Computed values

[DFT-PBEsol] GeSi₃O₈ (C2), -1% [001] uniaxial strain: computed band gap Eg = 4.76 eV
[DFT-PBEsol] α-cesium lead triiodide: unit-cell parameter a = 6.256 Å, ρ = 4.888 g/cm^3, average distance from each atom to its closest neighbor = 3.387 Å, smallest separation between any lead atom and another atom = 3.128 Å; vs lab value: a = 6.289 Å (cubic perovskite)
[r2SCANh] ZrSrO₂Se (P4/mmm): computed direct band gap = 3.382 eV
[PBE+D3(BJ)] W₃NbS₈ (P6̄m2), at a pressure of 0.5 GPa (remark: doubtful): electronic DOS in a window of about ±0.4 eV centered on the Fermi energy = 0.186 states/eV per atom
[DFT-PBEsol] GaBiLi₂O₄ (P3̄m1) (remark: doubtful): direction-averaged hole mass mh (harmonic mean) = 2.025 m_e
[DFT-PBEsol] Sr3GaNbO7 (I4mm), -1% biaxial strain in the (001) plane: mean atomic volume = 13.3 A^3/atom
[WC] tungsten ditelluride (WTe₂), two-dimensional crystal, uniaxial ΔL/L0 = +2% along the in-plane direction orthogonal to a shortest lattice vector: electronic DOS in a window of about ±0.2 eV centered on the Fermi energy = 0.189 states/eV per atom, elastic strain energy = 5.243 meV/atom, uniaxial stress (tension positive) = 2.106 N/m
[DFT-PBEsol] InGaSb2 (P3m1): lowest Γ-point phonon frequency excluding acoustic modes (imaginary reported as negative) = 31.23 1/cm